Calculated properties

crystal	symmetry	system	functional	remark	result
SnSi2Ge3	C222	-	GFN1-xTB (tight binding)	-	shear modulus (Hill average) 31.86 GPa; Young's modulus (Hill average) 83.55 GPa
ordered PdGe0.5Si0.5	P2_1/m	sheared by +3% between the [001] and [100] axes	PBEsol	-	density of states within about 0.2 eV of the Fermi level 0.288 states/eV per atom; energy relative to the unstrained cell 4.012 meV/atom; shear stress 2.849 GPa
Sn3PbS2Se2	-	2D sheet, isotropic in-plane strain of +4.5%	HSE06	doubtful	electron affinity 3.03 eV
intermetallic LaAuAl	P6_3/mmc	-	SevenNet-l3i5 (machine-learned potential)	-	shear modulus (Hill average) 19.49 GPa; Young's modulus (Hill average) 52.84 GPa; Poisson's ratio (Hill average) 0.356; longitudinal speed of sound in a polycrystal 3.278 km/s; transverse speed of sound in a polycrystal 1.552 km/s; elastic Debye temperature 178.2 K
SnZn3S4 (tin zinc sulfide)	P4/mmm	-	PBE	-	density of states within about 0.2 eV of the Fermi level 0.161 states/eV per atom
La2TiMnS6 (lanthanum titanium manganese sulfide)	Fm-3m	-	PBEsol	-	density 4.912 g/cm³; mean distance to the nearest neighbour 2.463 Å; lattice constant a 9.185 Å; mean distance from the Mn site to its 6 nearest neighbours 2.258 Å
Sn3Ge4SeTe6	Cm	-	TASK	-	theoretical band gap 0.59 eV
KCuWN2 (potassium copper tungsten nitride)	P-4m2	-	PBE	-	density of states within about 0.2 eV of the Fermi level 0.593 states/eV per atom
ZrVN2	P4/mmm	-	PBEsol	-	formation energy -1.40 eV/atom
K2SeO	P-6m2	-	HSE06	-	theoretical smallest direct gap 1.710 eV
HfNbO4 (hafnium niobium oxide)	C2/m	-	LAK	-	electron effective mass 1.54 m_e
intermetallic RhCuAl2	P4/mmm	-	PBE	-	volume 13.5 Å³/atom
intermetallic Fe2CoNi2	I4mm	-	MACE-MPA-0 (machine-learned potential)	without LO-TO splitting	highest zone-center phonon 241 cm-1
Ga8SnGeO16	P-1	under biaxial strain of -2% in the (010) plane	HSE06@PBE	-	theoretical band gap 4.15 eV
NaMgAs (sodium magnesium arsenide)	P4/nmm	uniaxially strained by -0.5% along [100]	r²SCAN	-	static dielectric constant 15.6
ordered Cs0.5Li1.5S	P-3m1	under biaxial strain of +1% in the (0001) plane	HSE06@PBE	-	theoretical smallest direct gap 3.805 eV
Mg3CdZn4Se8	Pm	-	HSE06@PBE	-	theoretical band gap 2.31 eV
intermetallic NbNiAl2	I-4m2	sheared by +1.5% between the [110] and [001] axes	MACE-MPA-0 (machine-learned potential)	-	energy relative to the unstrained cell 0.500 meV/atom; shear stress 0.720 GPa
InI (indium iodide)	-	2D sheet	HSEsol	-	theoretical smallest direct gap 2.527 eV
Ba2SnPbO6 (barium tin lead oxide)	P4/mmm	-	PBEsol	-	volume 14.8 Å³/atom
chalcopyrite AgGaSe2	I-42d	-	CHGNet 0.3.0 (machine-learned potential)	-	lowest optical phonon at the zone centre (negative if imaginary) -27.40 cm⁻¹
rock salt MoN	-	-	r²SCAN	-	density of states within about 0.2 eV of the Fermi level 0.840 states/eV per atom; mean Fermi velocity 5.959 10⁵ m/s
MgZrO3 (magnesium zirconium oxide)	I4/mcm	at the lattice parameters of MgTiO3	PBE	-	mean distance to the nearest neighbour 2.001 Å; mean distance from the Zr site to its 6 nearest neighbours 1.974 Å
ThPd2H2 (thorium palladium hydride)	P6/mmm	-	r2SCAN+rVV10	-	theoretical band gap 0.00 eV